Computed values

Formula  Symmetry  Method  Elastic constant (C11) [GPa]  Elastic constant (C12) [GPa]  Elastic constant (C13) [GPa]  Elastic constant (C22) [GPa]  Elastic constant (C23) [GPa]  Elastic constant (C33) [GPa]
Ca2MnAl2Si3O12(OH)  P21/m  r2SCAN+U  225  93.7  64.2  256  69.0  224